DFT (r2SCAN) gives indium substituting for zinc (site 4 of 4) in Hg2 S1 Te5 Zn4 (space group P1) (1 out of 12) an energy of substitution of 0.90 eV.

SevenNet-0 (machine-learned potential) predicts that Co2 Ni3 Pd2 (space group Imm2) has a volume of 12.3 Å³ per atom.